{"compound": "NaInP", "space_group": "C2/m, no. 12", "system": "substitutional Si on the P site, site fraction 1/12", "method": "AM05", "remark": "doubtful: it includes the strain energy of another functional's geometry", "energy of substitution [eV]": 1.44}
{"compound": "Pd₂P", "space_group": "Fm-3m, no. 225", "system": "substitutional Pt on the Pd site, site fraction 1/16", "method": "r2SCAN+SOC", "energy of substitution [eV]": 0.15}